Relaxed structures from a DFT study of the aqueous cleavage of the In-O bond of In(OH)F(H2O)-OIn(OH)2(H2O) (a cluster model of In2O3) by HCl; 3 further explicit waters, its parts already together

They can include metastable forms and fragments. Learned potentials proposed many of the starting structures.

An intermediate (1 Cl, 1 F, 14 H, 2 In and 9 O atoms, singlet), relaxed in B3LYP-D4 in a continuum of water:
27
pbc="F F F"
O -1.392 -3.573 -0.405
In -0.725 -1.653 -0.66
O 1.418 -2.341 -0.73
O -0.468 -0.548 -2.407
O -0.131 -0.395 0.943
In 1.336 1.203 0.623
O 2.699 -0.358 0.181
O 0.84 1.493 -1.563
F -0.295 2.463 1.088
Cl 2.971 3.064 0.639
O -2.805 -0.717 -0.495
O 1.656 0.987 2.921
O -2.466 1.892 -0.269
H -2.359 -3.574 -0.34
H 2.004 -1.559 -0.369
H 0.083 -1.035 -3.039
H 2.589 0.927 3.187
H 1.591 -3.106 -0.159
H 0.312 0.701 -1.951
H 0.302 2.285 -1.724
H 3.405 -0.05 -0.406
H -3.302 -1.041 0.274
H 1.242 0.173 3.257
H -0.915 -0.011 1.364
H -2.719 0.279 -0.372
H -3.204 2.368 0.141
H -1.664 2.126 0.27

The products' complex (1 Cl, 1 F, 14 H, 2 In and 9 O atoms, singlet), relaxed in B3LYP-D4 in a continuum of water:
27
pbc="F F F"
O 0.992 -1.883 -0.246
In -1.076 -1.957 -0.494
O -1.883 -0.227 -1.333
O -2.232 -3.627 -0.181
O -1.291 -1.089 1.555
In 0.893 2.116 0.684
O 1.699 0.537 -0.686
O -1.053 1.987 -0.414
F 1.63 3.418 -0.745
Cl 0.033 3.921 2.175
O 3.066 2.209 1.533
O 0.561 0.545 2.053
O -0.698 -2.861 -2.631
H 1.433 -2.47 -0.878
H -1.82 -0.251 -2.3
H -2.595 -3.595 0.717
H 0.424 0.91 2.94
H 1.518 0.715 -1.622
H -1.368 1.073 -0.789
H -1.8 2.347 0.089
H 1.422 -0.439 -0.516
H 3.468 3.093 1.513
H -0.545 -0.388 1.769
H -2.14 -0.635 1.68
H 3.123 1.919 2.459
H -1.513 -3.121 -3.093
H -0.247 -2.249 -3.236

The reactants' complex (1 Cl, 1 F, 14 H, 2 In and 9 O atoms, singlet), relaxed in B3LYP-D4 in a continuum of water:
27
pbc="F F F"
O -3.393 -0.113 -2.032
In -1.442 0.082 -1.451
O -1.706 2.216 -0.807
O 0.227 0.72 -2.515
O -0.838 -0.285 0.561
In 0.986 0.639 1.291
O 0.199 2.539 0.84
O 1.543 -1.512 1.82
F 2.741 1.23 2.197
Cl 1.937 -2.876 -0.928
O 0.04 0.598 3.382
O 2.011 0.29 -0.68
O -0.899 -2.109 -1.926
H -3.536 -0.999 -2.399
H -2.54 2.373 -0.339
H 0.413 0.11 -3.246
H 2.166 -0.677 -0.796
H -0.944 2.419 -0.131
H 1.696 -2.052 0.999
H 2.363 -1.577 2.336
H 0.885 3.139 0.512
H -0.849 0.204 3.376
H -0.074 1.486 3.763
H -0.837 -1.237 0.746
H 1.367 0.514 -1.441
H 0.001 -2.369 -1.59
H -1.517 -2.753 -1.54
